DFT results

MoO3/HfNCl van der Waals heterostructure by r2SCAN+rVV10 (remark: unreliable, as it has next to no gap) → interface binding energy 9.23 meV/Å^2, separation between the two sheets 2.92 Å, interface dipole barrier 0.0120 eV
WSTe on Mo0.5W0.5Te2 by r2SCAN+rVV10 → interface binding energy 17.7 meV/Å^2, separation between the two sheets 3.94 Å, interface dipole barrier -0.0598 eV